PET-OMat-S+D3(BJ) (machine-learned potential) predicts that ZrHf$_3$S$_8$ in C2/m (-1.5% (100) biaxial strain) has an energy relative to the unstrained structure of 5.239 meV/atom and an average in-plane stress (tensile positive) of -2.723 GPa.
PET-OMat-S (machine-learned potential) predicts that Pb$_2$SnSi$_3$Ge$_6$ in P31m (-1.6% (0001) biaxial strain) has an energy relative to the unstrained structure of 4.379 meV/atom and an average in-plane stress (tensile positive) of -1.672 GPa.